Computed values

We ran r2SCAN+rVV10 on a shorted capacitor of polar (Pca21) HfO2 (111) between Ru(0001) electrodes (6 cation planes thick, hcp Ru strained to fit the film, abrupt single-domain model, polarization counted from cubic fluorite, with 1/2 O removed for each outermost cation at its top interface, polarized away from the top interface, planes counted from the interface that the polarization points away from) (remark: not checked against measurements) and found that its out-of-plane polar cation–anion displacement in cation layer 2 is 0.18 angstrom, its out-of-plane polar cation–anion displacement in cation layer 3 is 0.19 angstrom, its out-of-plane polar cation–anion displacement in cation layer 4 is 0.19 angstrom, its out-of-plane polar cation–anion displacement in cation layer 5 is 0.18 angstrom and its out-of-plane polar cation–anion displacement in cation layer 6 is 0.24 angstrom.

When the gas-phase abstraction Ru(CH2CHCHCH2)(PhEt) + F → Ru(cyclo[C(CHCH3)CHCHCHCHCH])(CH2CHCHCH2) + HF (PhEt: ethylbenzene) is calculated with PW6B95-D3(BJ)//ωB97X-D3(BJ) (remark: the same calculation in ωB97M-V missed its lab check on activation energies), the ΔH‡(298 K) relative to separated reactants on the doublet surface is -183.8 kJ/mol.

When an O atom (bonded to 2 In, 1 Ga and 1 Zn; 3.16 Å from the defect) at an O vacancy (charge 0; the missing O was bonded to 2 In and 1 Ga; nearest metals In at 1.7 Å, Ga at 1.8 Å, In at 2.6 Å, Zn at 3.7 Å and Ga at 3.8 Å) in amorphous In-Ga-Zn oxide (In:Ga:Zn = 10:1:1) is calculated with r2SCAN (remark: not checked against measurements; a learned potential made the glass; with the core hole its sign may differ), the initial-state oxygen 1s core-electron binding energy minus its mean value in the film without defects is 0.98 eV and the O 1s binding energy shift in the initial-state approximation, relative to the same atom without the defect is -0.01 eV.

When NiCl2 adsorbed on Al/Ni-terminated NiAl(110) precovered with 22.4 Ni per nm² (0.94 nm² cell) is calculated with optB88-vdW//rev-vdW-DF2 (remark: the same calculation in rev-vdW-DF2 missed its lab check on clean surfaces; the surface itself rearranges; the layer rearranges into a higher form than its reference, and a lower one may exist; an adsorbed state may be short-lived), the E_ads (negative if bound) is -4.17 eV and the coverage-induced change in adsorption energy from the clean surface (positive if weaker) is -1.08 eV.

We ran PBEsol ΔSCF on r2SCAN+rVV10 geometries on a C atom (bonded to H and 2 C; one of 4 alike) of intact adsorbed benzotriazole on dehydrated a-SiO2 (strained, exposed Si sites, 1.4 free OH nm⁻²) (coverage 0.69 per nm²) (remark: not checked against measurements; one small patch, and a learned potential made the glass; the surface is metastable, as it has a lower form) and found that its core-level C 1s binding-energy shift (relative to C bonded to H and 2 C in gaseous benzotriazole, a mean over 4 such atoms) is 0.71 eV.

When a Zn-on-Nb substitution in NbAl3 (niobium trialuminide) (I4/mmm, #139) is calculated with optB86b-vdW on r2SCAN geometries (remark: not checked against measurements), the solution energy of Zn relative to bulk Zn and bulk Nb is 2.87 eV.

We ran BEEF-vdW on rescaled rev-vdW-DF2 geometries on Rh in place of one Al atom 2.1 Å below the Al/Co-terminated CoAl(110) surface (remark: the same calculation in rev-vdW-DF2 missed its lab check on pure metals) and found that its reaction energy ΔE for host + Rh(s) → Rh-substituted host + Al(s) is 1.98 eV and its impurity segregation energy, E(this site) − E(same site type 4.1 Å deep) is -0.20 eV.

We ran G0W0@r2SCAN + r2SCAN+rVV10 relaxation energies on the O interstitial in 2H-molybdenum ditelluride (P6_3/mmc, #194) (remark: a lower state may be missing; a charge may not be stable; not converged with the cell's size; not checked against measurements) and found that its (0/-) thermodynamic transition level above the valence band edge is 1.13 eV.

We ran HSE06-D3(BJ)//r2SCAN+rVV10 on the reaction OH* + tBuOH → OtBu* + H2O (surface group's replacement) on hydroxylated hexagonal La2O3(0001) surface with 10.0 OH/nm² (1.20 nm² cell) (remark: not checked against measurements) and found that its reactant adsorption energy (negative if bound) is -1.23 eV.

We ran RPBE on a vacant N site next to a S-on-N substitution in theta-tantalum nitride (P-6m2, #187) (in the lowest form on its migration path) (remark: a rival form or path lies close; not checked against measurements) and found that its algebraically smallest eigenvalue of Pij, the elastic dipole tensor (positive if the crystal expands) is 18.7 eV, its intermediate eigenvalue of the elastic dipole tensor (positive for lattice expansion) is 19.2 eV and its P1 (elastic dipole principal values ordered P1 ≥ P2 ≥ P3, positive for dilatation of the crystal) is 19.2 eV.

We ran HSE06 on a Zr-on-Hf substitution next to a C-on-O substitution in ferroelectric orthorhombic hafnium oxide (charge -1, spin 1/2, on the O site with 4 Hf at a mean 2.18 Å, about C1 symmetry, nucleus: O with 3 Hf at 2.14 to 2.22 Å and 1 Zr at 2.27 Å, 2.53 Å from the atom with the most spin) (remark: this charge is never the stable one; the electron may be partly the host's own) and found that its ¹⁷O hyperfine coupling (Axx + Ayy + Azz)/3 is -25.1 MHz, its axial component of the ¹⁷O hyperfine tensor, (A∥ − A_iso)/2 is -8.87 MHz, its nuclear quadrupole coupling constant of ¹⁷O is 1.07 MHz, its asymmetry parameter η is 0.82, its spin-up minus spin-down electron count in the atom's Voronoi cell is 0.058 electrons and its s-orbital spin population in the atom's PAW sphere is 0.003 electrons.

We ran r2SCAN + one-dimensional multiphonon theory with HSE06 coupling on Bi on a lattice site next to Au on a lattice site in Si (silicon) (net spin 0 μB at charge 0 and 1 μB at charge -1) (remark: the spin is unsure; other routes probably dominate; such values missed their lab check badly, and real capture can be far faster) and found that its direct nonradiative multiphonon electron capture cross section at T = 300 K, initial charge state 0 is 2.8e-16 cm².

When a regular Si-Si bond with added F near the interface of SiO2 on relaxed Si0.25Ge0.75(001) (0.7 Å into the Si0.25Ge0.75 from interface 2) is calculated with HSE06 (remark: one site in one model), the total spin magnetization in charge state 0 is 1 μB, the closest-neighbor bond length of the F atom, to Si, charge state 0 is 1.623 angstrom, the IAO partial charge on F (charge state 0) is -0.55 e and the largest local magnetic moment by Hirshfeld analysis, on Si, charge state 0 is 0.50 μB.

We ran r2SCAN ΔSCF on the nearest metal to an H on metal at an O vacancy holding one H (charge -1; with two electrons trapped on metals) in InGaZnO4 with an amorphous structure (remark: not checked against measurements; a learned potential made the glass; without the cell's charged background, about 0.2 eV higher per unit of positive charge; most sites may ionize in a larger cell; some sites include a lasting rearrangement of the glass; most sites are probably less stable than at charge +1) and found that its ΔEB(In 3d) relative to the In average in the defect-free film (mean of 16 sites where the atom is In) is -0.18 eV, its In 3d CLS (min. of 16 In sites, site BE minus average In BE in the defect-free film) is -0.60 eV, its shift in In 3d core-electron binding energy (ΔCEBE) from the In average of the film without defects, maximum of 16 indium sites is 0.34 eV, its In 3d XPS binding energy shift from the indium average of the defect-free film, mean of the 7 sites coordinated to 4 O and 1 H is -0.14 eV and its In 3d XPS binding energy shift from the indium average of the defect-free film, mean of the 7 sites coordinated to 5 O and 1 H is -0.27 eV.

We ran r2SCAN on HSE06 geometries on the Au interstitial in 4H-silicon carbide (4H polytype, charge 0, spin 1/2, about C1 symmetry, nucleus: C with 4 Si at 1.79 to 1.90 Å, 1.79 Å from the atom with the most spin) (remark: this charge is never the stable one; in a test radical the isotropic part was over 25% off the all-electron value) and found that its A_iso(¹³C) is 34.0 MHz and its b(¹³C) (where A∥ = a + 2b) is 5.02 MHz.

We ran rev-vdW-DF2 on Sc substituting for Hf in free-standing monolayer 1T-HfS2 and found that its stable charge state at midgap Fermi level is -1 e.

We ran RPBE+D4 on diffusive transport of thorium in the bulk of iridium (remark: the same calculation in r2SCAN missed its lab check) and found that its substitutional thorium energy relative to the most stable thorium state there is 0.00 eV and its excess energy of the Th_Ir–V_Ir defect complex over the most favorable Th state there is 1.32 eV.

We ran r2SCAN on a Ga atom (bonded to 4 O; 3.39 Å from the defect) at interstitial H (charge +1; as a hydroxyl; nearest metals In at 2.6 Å, In at 2.7 Å, In at 2.7 Å, Zn at 2.9 Å and Ga at 2.9 Å) in amorphous In-Ga-Zn oxide (In:Ga:Zn = 5:1:6) (remark: not checked against measurements; a learned potential made the glass; includes a lasting rearrangement of the glass; without the cell's charged background, about 0.2 eV higher per unit of positive charge; with the core hole its sign may differ) and found that its initial-state gallium 1s core-electron binding energy minus its mean value in the film without defects is -0.20 eV and its Ga 1s binding energy shift in the initial-state approximation, relative to the same atom without the defect is -0.24 eV.

When a W-on-Hf substitution next to a Sc-on-Hf substitution in HfZrO4 (HZO) (Pc, #7) (polar orthorhombic phase, Hf and Zr in alternate (001) planes, charge 0, spin 1/2, about C1 symmetry, nucleus: Zr with 7 O at 2.03 to 2.27 Å, 3.41 Å from the atom with the most spin) is calculated with HSE06, the spin-up minus spin-down electron count in the atom's Voronoi cell is 0.007 electrons, the s-orbital spin population in the atom's PAW sphere is 0.001 electrons and the integrated d spin density inside the atomic PAW sphere is 0.005 electrons.

We ran HSE06 ΔSCF on r2SCAN+rVV10 geometries on a Hf atom (bonded to 4 Cl, and to 2 N of the surface) of intact adsorbed HfCl4 on a-Si2N2O whose surface holds 1.7 NH2, 3.4 OH and 3.4 NH per nm² (coverage 0.85 per nm²) (remark: not checked against measurements; one small patch, and a learned potential made the glass; the surface is metastable, as it has a lower form; less sure for a transition metal in a compound) and found that its ΔBE(Hf 4f7/2) vs. gas-phase HfCl4 (reference Hf bonded to 4 Cl) is -2.02 eV.

We ran transition-state theory with Eckart tunneling on r2SCAN-D4//ωB97X-D3(BJ) on the homogeneous gas reaction in which SiH3Br and AlH3 swap ligands to yield SiH4 and AlH2Br (remark: not checked against measurements; overstated, as the saddle lies below the reactants) and found that its log₁₀ of the second-order rate constant (cm³ molecule⁻¹ s⁻¹) in the infinite-pressure limit at 100 °C is -11.4, its log₁₀ of the second-order rate constant (cm³ molecule⁻¹ s⁻¹) in the infinite-pressure limit at 200 °C is -11.6, its log₁₀ of the second-order rate constant (cm³ molecule⁻¹ s⁻¹) in the infinite-pressure limit at 300 °C is -11.7 and its log₁₀ of the second-order rate constant (cm³ molecule⁻¹ s⁻¹) in the infinite-pressure limit at 400 °C is -11.8.

When Ce(CO3)(H2O)7⁺ (aq) (capped square antiprismatic, doublet, ligand bound by 2 O; ligand, in any protonation state: carbonate) is calculated with B3LYP-D4/C-PCM with no outer waters, the oxygen–hydrogen bond length for the most positive hydrogen is 0.970 angstrom, the vibrational zero-point energy is 474.2 kJ/mol and the number of atoms coordinated to Ce is 9.

We ran PBEsol on HSE06 geometries on Zr on Al's site next to a vacancy of Al in wurtzite AlN (P63mc) (charge +1, spin 3/2, about Cs symmetry, nucleus: N with 2 Al at 1.84 to 1.85 Å and 1 Zr at 1.96 Å, 3.27 Å from the atom with the most spin) (remark: the ground state is unsure) and found that its isotropic ¹⁴N hfcc is 5.35 MHz, its dipolar hyperfine coupling T of ¹⁴N (A∥ = A_iso + 2T) is 3.45 MHz and its spin-up minus spin-down electron count in the atom's Voronoi cell is 0.240 electrons.

We ran a mean-field microkinetic model on rev-vdW-DF2 (worse than guessing on published processes) on thermal (plasma-free) ALD of W on W(110), WCl6 + (CH3)3CNH2 chemistry (doses: 10 Pa for 2 s then 100 Pa for 10 s, with 5 s purges) (remark: this model missed its lab check; no growth of W, with solid WCl4 favoured; that may be false, as this functional puts deposition too far uphill) and found that its net GPC (W, 100 °C) is 0.00 atoms/nm².

We ran PW6B95-D3(BJ)//ωB97X-D3(BJ) on the protonolysis channel of the gas-phase TiCl4 + CH3C(O)OH reaction leading to Ti(CH3C(O)O)Cl3 + HCl (remark: the same calculation in ωB97M-V missed its lab check on transition metals' reaction enthalpies) and found that its ΔH_rxn at 298 K is 6.8 kJ/mol.

When a Co-on-Al substitution in α-alumina (charge -2, spin 1, about C3 symmetry, nucleus: Co with 6 O at 2.04 to 2.18 Å, part of the defect and with the most spin) is calculated with DD-PBE0 on HSE06 geometries (remark: not checked against measurements), the cobalt-59 electric quadrupole coupling constant eQV_zz/h is 6.07 MHz.

We ran r2SCAN on the H_i-N_i defect pair in Ru (ruthenium) (P6_3/mmc, #194) (96-site supercell, 2.42 Å apart, sharing 3 host neighbours, H beside 6 Ru, N beside 6 Ru) and found that its change in relaxation volume upon pair formation is 0.0 Å3, its maximum displacement d_max of the host atoms is 0.14 angstrom, its Bader charge on H is -0.21 e, its minimum H-Ru distance is 1.84 angstrom, its Bader charge on N is -1.08 e and its minimum N-Ru distance is 1.99 angstrom.

We ran r2SCAN on the N-for-O substitution in amorphous Ga-Zn oxide with 5 Ga to every 1 Zn (charge -1, as a nitride ion, with N bonded to Ga at 1.82 Å, Ga at 1.84 Å, Ga at 1.86 Å) (remark: a learned potential made the glass) and found that its highest harmonic vibrational frequency of the defect atoms (host fixed) is 820 cm-1 and its q_Bader of that N is -1.60 e.

When the band of the C-C stretch of CH3 bonded to C (mixed with the wag of CH2 bonded to C and Si; one mode per cell) at the reacting site after the step N-H* + Si(nPr)(OMe)3 → N-Si(nPr)(OMe)2* + MeOH on (0001)-oriented β-Si3N4 with 6.0 NH2 and 6.0 NH surface species per nm² (1.5 nm² cell) is calculated with PBEsol (remark: the product may have lower forms), the avg. bond length (stretching bonds) is 1.522 angstrom.

We ran PBE0-D3(BJ)/SMD//B3LYP-D4 on the aqueous cleavage of the Zr-O bond of Zr(OH)3-OZr(OH)3 (a cluster model of ZrO2) by F⁻ (1 further explicit water, etchant at 1 mol/L, a path on which the metal first binds the new group) (remark: this method missed its lab check; the change with temperature is unreliable; the metal has fewer neighbors than in many solids, so may react far more easily than its film; the metal may hold too few waters; with so few waters the barrier may be far off; ωB97M-V's barriers on metals are below measured ones; forms with a further bridge, which can be much lower, were left out) and found that its log10 of the pseudo-first-order Eyring rate constant per bond in s⁻¹ at 80 °C and 1 mol/L etchant is 3.9.

When the reaction C=C + NH3 → C(NH2)-CH of one molecule with one C=C bond in hydrogen-containing amorphous carbon (36 at.% H, cell formula C96H54) (at one 1.35 Å bond picked as typical, with the attacked C bonded to 3 C, and the double bond's other C to 1 H and 2 C at angles of 120° and 124° to the bond, at the transition state) is calculated with r2SCAN+rVV10 (remark: the glass is a bond-switching model), the partial charge of the attacked carbon from Bader analysis is 0.28 e, the Bader charge on the other C of the double bond is -0.25 e, the Bader charge on the N atom of the molecule is -1.16 e and the q_Bader(transferred H) is 0.45 e.

When a Ga atom (bonded to 5 O at 1.86 to 2.13 Å) in amorphous Ga2O3 (defect-free, quenched sample 8) is calculated with r2SCAN with semicore states (remark: such values missed their lab check; a learned potential made the glass), the ⁷¹Ga C_Q is -20.5 MHz.